rhombohedral La8Ir3PTe4 (space group R-3m), Mössbauer hyperfine parameters of 193Ir
functional: r2SCAN+rVV10
isomer shift against Ir metal (Ir): 3.62 mm/s

trigonal Mn2AsO6 (space group P321)
functional: HSE06
theoretical least direct gap: 0.84 eV

LaZrNi8B2 (space group P6/mmm)
functional: r2SCAN
field gradient Vzz (La): 3.78 ×10²¹ V/m²
field gradient's asymmetry (La): 0.00
quadrupole coupling size (La): 18.9 MHz
highest NQR line (La): 4.04 MHz
field gradient Vzz (Zr): 6.49 ×10²¹ V/m²
field gradient's asymmetry (Zr): 0.00

Sc3Ir2CuAl3 (space group P-62m)
functional: r2SCAN
interband ε2 (3 eV): 14
interband ε2 (5 eV): 6.8

tetragonal CoZnGe (space group P4/nmm)
functional: r2SCAN
electrons per atom (filled shells, Co 3d): 8.1
band centre from the Fermi level (filled shells, Co 3d): -1.89 eV
electrons per atom (filled shells, Zn 3d): 9.9
band centre from the Fermi level (filled shells, Zn 3d): -7.58 eV
electrons per atom (filled shells, Ge 4s): 1.6
band centre from the Fermi level (filled shells, Ge 4s): -9.21 eV

monoclinic BaGa2SnSe6 (space group C2/c)
functional: r2SCAN+rVV10
electron mass (at 6° from the normal to the bc plane): 0.26 m_e
electron mass (at 6° from c): 0.38 m_e
electron mass (along b): 0.42 m_e

monoclinic TlSr2SbO6 (space group P2_1/c), Mössbauer hyperfine parameters of 121Sb
functional: r2SCAN
isomer shift against InSb (Sb): 7.80 mm/s
quadrupole coupling (Sb): -0.44 mm/s
field gradient Vzz (Sb): 1.00 ×10²¹ V/m²
field gradient's asymmetry (Sb): 0.40

orthorhombic Mg3InGa4 (space group Pmma)
functional: r2SCAN
absorption of a small sphere in water (400 to 700 nm): 5.1 μm²/μm³
absorption of a small sphere in water (700 to 1350 nm): 1.1 μm²/μm³

tetragonal Fe4Co (space group I4/m)
functional: r2SCAN
states at the Fermi level per eV per atom of its element (Fe 3d): 0.44
states at the Fermi level per eV per atom of its element (Co 3d): 0.17

monoclinic EuB3O6 (space group C2/c)
functional: r2SCAN
net moment: 0.60 μB/atom

trigonal GaSb4Te7 (space group P-3m1)
functional: r2SCAN+rVV10
mean interband ε2 from 800 to 2500 nm: 35

tetragonal K2OsO2Br4 (space group I4/mmm)
functional: r2SCAN+rVV10
energy above hull: 35 meV/atom
cohesive energy: 3.69 eV/atom
density: 4.43 g/cm³
formation energy with spin-orbit coupling: -1.238 eV/atom